Simulation summary

We ran r²SCAN on interstitial F at the coincidence interface of C54 TiSi2(001) with Ta-terminated WC-type TaN(0001) (one solute atom per 1.38 nm², matched at 7:19 surface cells, rotated by 4.2°, TaN strained by -1.2% and -1.8%, with a the shortest axis and c the longest) (remark: this method missed its lab check; an idealized interface, with no sites tried inside the TaN; the host has moments that may be an artifact; the conductor would break within itself first) and found that its Rice-Wang change in work of separation per solute atom, solute on the TaN fracture surface (negative if embrittling) is -2.12 eV and its ΔW_sep/A, solute on the TaN fracture surface is -0.25 J/m^2.
We ran r²SCAN on interstitial tin in TiSi2 in Fddd, no. 70 (remark: not checked against measurements; it pushes an atom of Si off its site) and found that its E_sol(Sn) vs. bulk Sn is 3.55 eV.
We ran r²SCAN+rVV10 on BuSH adsorbed on bare α-MoO3(010) (coverage 0.77 per nm², intact) (remark: the gap nearly closes, so it's sensitive to the cell and method) and found that its net charge of the adsorbed species by Bader partitioning is 0.13 e and its VL shift upon adsorption is -0.51 eV.
We ran HSE on interstitial Ar in monoclinic HfO2 in P21/c (in the lowest form on its migration path) (remark: not checked against measurements) and found that its defect relaxation volume for q = 0 is 11.7 Å3.